Computed values

When a neutral carbon vacancy (site 5 of 5) in NbSi₄C₅ (space group No. 156) (70 atoms per supercell, pure elements as reference) is calculated with MACE-MPA-0 (machine-learned potential), the formation energy is 3.24 eV.

We ran r2SCAN on the hafnium platinum indium antimonide Hf₂Pt₂InSb (space group No. 122) (remark: doubtful) and found that its electron band mass is 0.75 m₀.

When the tin germanide SnGe₂ (space group No. 74) is calculated with LDA, the theoretical band gap is 0.00 eV.

When a germanium atom occupying an antimony lattice site (next to 4 Ga) in GaAlAsSb (space group No. 156) (1 in every 9 substituted) is calculated with HSE06 (remark: doubtful: it includes the strain energy of another functional's geometry), the energy of substitution is 0.71 eV.

When a neutral fluorine vacancy (2-fold site) in thallium aluminum fluoride TlAlF₄ (space group No. 15) (24 atoms per supercell) is calculated with r²SCAN+rVV10, the total spin magnetic moment of the cell is 1 μB and the largest local spin magnetic moment μ_spin is 0.034 μB.

When neutral antisite indium on the antimony sublattice (site 1 of 2) in In₅AsSb₄ (space group No. 12) (30 atoms per supercell, pure elements as reference) is calculated with HSE06 (remark: doubtful: it includes the strain energy of another functional's geometry), the formation energy is -0.03 eV.

When a germanium atom occupying a palladium lattice site in MnP-type PdSi (space group No. 62) (1 in every 16 substituted) is calculated with r2SCAN, the a-axis length is 5.555 angstrom, the unit-cell parameter b is 3.502 angstrom, the unit-cell parameter c is 6.173 angstrom, the average of the 10 shortest interatomic distances from the doping site is 2.761 angstrom and the per-atom volume change ΔV/V0 is 1.709 %.

We ran PBEsol on the (112̄0) face of titanium vanadium nitride TiVN (space group No. 156) (film thickness 5.8 Å) and found that its mean nearest-neighbour distance is 1.937 angstrom, its distance between the top and bottom atomic planes of the slab is 4.329 angstrom and its shortest interatomic distance is 1.857 angstrom.

When NbVN2 (space group P-6m2) is calculated with HSE06, the electronic DOS in a window of about ±0.4 eV centered on the Fermi energy is 0.189 states/eV per atom.

When a carbon atom occupying a nitrogen lattice site (next to 4 Hf and 2 Zr) in hafnium zirconium nitride Hf₃ZrN₂ (space group No. 12) (1 in every 12 substituted) is calculated with r²SCAN+rVV10, the electronic DOS in a window of about ±0.4 eV centered on the Fermi energy is 0.632 states/eV per atom.

We ran r²SCAN+SOC on a bromine atom occupying a selenium lattice site (site 2 of 2) in 4Hb-TaSe₂ (space group No. 194) (1 in every 32 substituted) (remark: doubtful: it includes the strain energy of another functional's geometry) and found that its energy of substitution is -0.42 eV.

When the (0 1 0) face of potassium thallium bromide K₂TlBr₃ (space group No. 71) (film thickness 16.3 Å) is calculated with r2SCAN, the valence band maximum below the vacuum level is 5.73 eV.